First-principles data

At the r²SCAN+rVV10 level, In3Ir5S12 (Imma) shows a formation energy from the elements of -0.58 eV/atom.